DFT results

r²SCAN molecular dynamics run on fluorinated m-HfO₂(1̄11) slab with F coverage of 18.3 nm⁻², one impact of a neutral 25 eV Kr atom, θ = 0° from the surface normal, impact parameter b = 1.14 Å (F, height 1.0 Å) and 1.30 Å (Hf, depth 0.5 Å), T_slab = 0 K, depth = 0 at the topmost host atom, negative above (remark: the total energy wasn't well conserved; one trajectory, not a mean) finished: gain in potential energy (at 55.2 fs) = 11.84 eV, gain in potential energy (at 74.2 fs) = 13.80 eV, gain in potential energy (at 134.2 fs) = 13.60 eV, gain in potential energy (at 181.8 fs) = 11.18 eV, gain in potential energy (at 205.8 fs) = 9.48 eV, gain in potential energy (at 253.8 fs) = 8.30 eV